crystal  symmetry  system  theory  remark  result
Mg2ZnO3 (magnesium zinc oxide)  P-3m1  Li-for-Zn substitution  r2SCAN with HSE06 band edges  further charges may be stable  number of unpaired electrons in the 0 charge state 1; number of unpaired electrons in the -1 charge state 0.00
MgCdSi2P4  I-4  P vacancy, in the growth that favours it most  r2SCAN with HSE06 band edges  -  E_form (EF at midgap) 2.60 eV
Sr3Co(CN)3  P63/m  -  r2SCAN with HSE06 band edges  -  Fermi-level limit for hole doping measured upward from the top of the valence band 0.37 eV; depth of the n-type pinning level below EC -0.10 eV
zincblende SiGe  F-43m  germanium divacancy, an ordered alloy  DFT-HSE06  v_Ge–v_Ge(0) can rearrange into a lower defect; v_Ge(0) can rearrange into a lower defect  binding energy Eb for (Va_Ge-Va_Ge)^{0} from Va_Ge^{0} + Va_Ge^{0} (energy cost of separating the pair) 1.60 eV
Mg8ZnN6 (magnesium zinc nitride)  P63/mcm  -  DFT-r2SCAN  -  E_f -0.8 eV atom⁻¹
AuGa0.524Al1.476  Fm-3m  randomly mixed alloy  DFT-r2SCAN  -  mean atomic volume 18 Å³ per atom
Dy2O2(SO4)  C2/c  (20-1) slab, terminated by 2 O over O, from the bulk band edges  DFT-HSE06  4f levels left out  E_vac − E_CBM 0.7 eV
MgCdTe2  Pmc21  (010) surface, ending in CdTe over MgTe, from the bulk band edges  DFT-HSE06  -  IP 6.2 eV
diamond (C)  -  defect pair of substitutional Mg and substitutional S  DFT-r2SCAN  -  ΔE relative to the closest pair (lowest found, q = 0, d = 2.52 Å) 1.83 eV; ΔE relative to the closest pair (lowest found, q = 0, d = 2.95 Å) 2.75 eV; ΔE relative to the closest pair (lowest found, q = 0, d = 3.56 Å) 3.31 eV
HgP2 (mercury phosphide)  Pna21  vacant P site, site 4a at 0.01 0.73 0.15  r2SCAN with HSE06 band edges  further charges may be stable  ZPL (e⁻ capture at q = 0) 1.05 eV; relaxation energy for electron capture in charge state 0 0.21 eV; avg. phonon energy (e⁻ capture at q = 0) 22 meV; lower bound to the Huang-Rhys S factor for electron capture at a centre in charge state 0 9.2; classical NMP barrier (e⁻ capture, initial charge state 0) 0.87 eV; luminescence peak if a centre of charge 0 captures an electron radiatively 0.85 eV
Zn5TeSe4  R3m  (11-20) slab, terminated by Zn5TeSe4 over Zn5TeSe4, from the bulk band edges  DFT-HSE06  -  IP 5.4 eV
AgAl3As2Te2  P-4m2  antisite Te on the As sublattice  DD-RSH-CAM  -  charge-state transition level (+/−) referenced to the VBM 1.53 eV; charge-state transition level (+/−) under the CBM 0.20 eV
LiCaYBr6 (lithium calcium yttrium bromide)  P-31c  Mg-for-Y substitution  DFT-HSE06  further charges may be stable  charge-state transition level (0/−) referenced to the VBM 0.74 eV; charge-state transition level (0/−) under the CBM 4.48 eV
Fe2GeO5  P-1  (011) surface, ending in O over O and Fe, from the bulk band edges  DFT-HSE06  -  IP 8.2 eV
Ti2RhIrAs2 (titanium rhodium iridium arsenide)  Pm  vacant As site, site 1b at 0.12 0.5 0.88  r2SCAN with HSE06 band edges  further charges may be stable  zero-phonon energy for hole capture at a centre of charge -1 0.88 eV; relaxation energy for hole capture in charge state -1 0.10 eV; photoluminescence peak energy for radiative recombination of a valence-band hole with the defect in charge state -1 0.78 eV; emission FWHM at 300 K for hole capture in charge state -1 0.17 eV
Sr2InTaO6 (strontium indium tantalum oxide)  P21/c  Ni-for-Ta substitution, in the growth that favours it most  r2SCAN with HSE06 band edges  -  E_form (EF at midgap) 0.34 eV
MgZrN2  I41/amd  (101) surface, ending in MgN over ZrN, from the bulk band edges  DFT-HSE06  -  IP 4.7 eV
Sr2MgBiSb  Cmc21  C on Bi's site  r2SCAN+rVV10 with HSE06 band edges  further charges may be stable  spectral width of the emission at T = 300 K (e⁻ capture, initial q = 0) 0.34 eV
Ti8O15 (titanium oxide)  P-1  (1-20) slab, terminated by half a plane of O over O, O, half a plane of O and 2 O, from the bulk band edges  r2SCAN+U  -  IP 5.0 eV
w-BN  -  C-for-N substitution  DFT-HSE06  -  charge-state transition level (0/−) referenced to the VBM 0.88 eV; charge-state transition level (0/−) under the CBM 5.65 eV
Co3FeS4 (cobalt iron sulfide)  P-43m  (110) slab, terminated by half a plane of Co2S2 over CoFeS2  DFT-r2SCAN  -  work function 5.5 eV
Y3Cu3Sb4 (yttrium copper antimonide)  I-43d  vanadium-for-Cu substitution  r2SCAN with HSE06 band edges  -  charge-state transition level (0/−) referenced to the VBM 0.19 eV; charge-state transition level (0/−) under the CBM 0.44 eV
hexagonal La2O3  P-3m1  defect pair of an Al-for-La substitution and a N-for-O substitution  PBE0  the host may rearrange around Al_La–N_O(+7); Al_La–N_O(+7) may not be converged; Al_La–N_O(+5) may not be converged  charge-state transition level (7+/5+) referenced to the VBM 0.91 eV
zincblende GaAs  F-43m  defect pair of a Be-for-Ga substitution and an O-for-As substitution  DFT-HSE06  the host may rearrange around Be_Ga–O_As(-2)  charge-state transition level (0/2−) referenced to the VBM 1.18 eV; charge-state transition level (0/2−) under the CBM 0.16 eV